First-principles data

Ge/Ce co-doped tetragonal ZrO₂ (P42/nmc) with 6.25% Ge and 6.25% Ce on the cation sites, fully relaxed Zr₂₈Ge₂Ce₂O₆₄ supercell, one special quasi-random structure by r²SCAN+rVV10 (remark: not checked against measurements) -> calculated band gap (counting any defect levels) 2.6 eV
wz-AlN:Zn,Hf with 16.7% Zn and 16.7% Hf as percentages of all cation sites, (0001) film, +1% biaxial strain, one Al₃₂Zn₈Hf₈N₄₈ SQS, lowest-barrier unconstrained switching path found, 48 f.u. by HSE06 on r²SCAN+rVV10 geometries -> calculated band gap (at the transition state) 3.0 eV
BP on MoSSe in AbA Ca stacking, MoSSe ordered Se-Mo-S from the bottom, stacking listed bottom to top, anions in uppercase, layers strained to a common in-plane lattice constant by rev-vdW-DF2 with spin-orbit coupling (remark: not checked against measurements) -> calculated band gap 1.0 eV
GaSe monolayer supported on a polar α-In₂Se₃-like In₂Te₃ monolayer, (2×2)/(√3×√3)R30° supercell, polar layer strained to match, polarization pointing away from GaSe on its octahedral side by r²SCAN+rVV10 (remark: not checked against measurements) -> calculated band gap 1.0 eV